First-principles data

Task: estimate the r2SCAN+U result for alpha-PbO2-type MnF2.
Answer: formation energy -2.95 eV atom⁻¹
In the lab, MnF2 (P42/mnm) shows a formation enthalpy of -189 kcal/mol, or -2.73 eV/atom (single crystal, 298 K).

Q: What does r2SCAN give for InGaHfF6 (C2)?
A: The hole effective mass mh* at 7° from the (100) normal is 1.5 m₀, the b-axis hole effective mass is 1.6 m₀ and the hole effective mass mh* at 7° from [001] is 4.4 m₀.

Q: What does r2SCAN+U give for CoNaCs2F6 (C2/m)?
A: The Na-site Vzz is -0.24 ×10²¹ V/m², the quadrupole asymmetry parameter for sodium is 0.12, the size of the Na NMR quadrupolar coupling CQ is 0.602 MHz and the highest ν_NQR(Na) is 0.302 MHz.

Task: estimate the r2SCAN+rVV10 result for TiMn2S6 (P-3m1).
Answer: Mn magnetic moment 3.02 μB